Simulation summary

amorphous In-Ga-Zn oxide (In:Ga:Zn = 1:2:1), Zn atom (bonded to 5 O; 3.20 Å from the defect) at an O vacancy holding one H (charge -1; as H on metal; the missing O was bonded to 1 In, 2 Ga and 1 Zn; nearest metals Ga at 1.6 Å, In at 1.8 Å, Ga at 2.1 Å, Zn at 2.6 Å and Zn at 3.6 Å); DFT-r2SCAN (remark: not checked against measurements; a learned potential made the glass; metals trap two of the electrons, and in HSE06 such forms are almost never as stable as charge +1; without the cell's charged background, about 0.2 eV higher per unit of positive charge; with the core hole its sign may differ); initial-state Zn 1s core-level shift (CLS) from the mean Zn binding energy in the defect-free film -0.37 eV; initial-state zinc 1s core-electron binding energy minus that of the same atom without the defect -0.24 eV
Ir (223) in Fm-3m, non-reconstructed, misoriented from the (111) plane; DFT-PBEsol (remark: not checked against measurements); E_surf 3.00 J m-2
single gas-phase pair of neutral Nb and Re atoms, lowest state identified, spin-unrestricted SCF; scalar-relativistic r2SCAN; ⟨S²⟩ at 0.8 Å 0.72; ⟨S²⟩ at 0.9 Å 0.35; ⟨S²⟩ at 1 Å 0.22; ⟨S²⟩ at 1.1 Å 0.25; ⟨S²⟩ at 1.2 Å 0.28; ⟨S²⟩ at 1.3 Å 0.29
pristine Mo(110), ordered monolayer of the phosphonic acid C6H7O3P (R-PO(OH)2 → RPO3H* + ½ H2, R = phenyl); r2SCAN+rVV10 on rev-vdW-DF2 geometries (remark: not checked against measurements; a small difference, which magnifies errors); incremental reaction energy per added molecule (3.58 → 4.09 nm⁻², negative if exothermic) -3.8 eV; incremental reaction energy per added molecule (4.09 → 4.77 nm⁻², negative if exothermic) -4.5 eV